Simulation summary

Ir<sub>2</sub>LaSbSn (P4/nmm) / rev-vdW-DF2 (remark: doubtful: it includes the strain energy of another functional's geometry) / ΔH<sub>f</sub> -0.40 eV/atom
W3VS4Se4 (P3m1) / rVV10 / average DOS within approximately ±0.4 eV of the Fermi level 0.163 states/eV per atom / spin polarisation of the electronic states near the Fermi level -29.49 % / largest on-site spin moment 0.798 μ_B
thortveitite-type In<sub>2</sub>O<sub>7</sub>Si<sub>2</sub>, point defect Ge<sub>In</sub>, 1 in 6 / HISS / computed widest gap in the density of states around E<sub>F</sub> 3.088 eV / computed HOMO-LUMO gap 1.814 eV / total magnetic moment per cell 1 μ_B / largest on-site spin moment 0.293 μ_B
AgBGaNaO<sub>4</sub> (I-4) / MACE-MPA-0 (machine-learned potential) / V/N 11.3 Å³ per atom
Al<sub>3</sub>RhRu<sub>2</sub> (P-3m1) / r2SCAN+D3(BJ)-ATM / average DOS within approximately ±0.4 eV of the Fermi level 0.522 states/eV per atom
As<sub>5</sub>In<sub>8</sub>P<sub>3</sub> (P3m1), point defect Hg<sub>In</sub> (site 3 of 8), 1 in 24 / HSE06 hybrid DFT / computed widest gap in the density of states around E<sub>F</sub> 0.387 eV / computed HOMO-LUMO gap 0.000 eV
As<sub>8</sub>CdHg<sub>3</sub> (C222) / DFT (PBEsol) / V/N 25.1 Å³ per atom
GaRhV<sub>2</sub>(100) surface (I4/mmm), 8.2 Å film / HSE06 hybrid DFT / WF 4.48 eV